RPBE//rev-vdW-DF2 run on CO loss from Ru(CO)2* to give Ru(CO)* and CO* on Ru(0001) with a pre-existing adlayer of 7.9 CO per nm², 1.02 nm² cell (remark: an adsorbed state may be short-lived; the barrier may be too high, as the path starts above the reactants' lowest state) finished: forward activation barrier from the adsorbed reactant = 1.34 eV, reverse barrier height, Eb,rev, from products at infinite separation on the surface = 0.42 eV
RPBE//rev-vdW-DF2 run on splitting of CHCHO* into co-products HCO* and CH* on the (110) face of molybdenum finished: forward activation barrier from the adsorbed reactant = 0.71 eV